DFT results

Fe2Pd6Pt (P21/c, #14) | r2SCAN | shortest Fe–Pd bond length 2.46 Å | shortest Pd–Pd bond length 2.61 Å | shortest Pd–Pt bond length 2.66 Å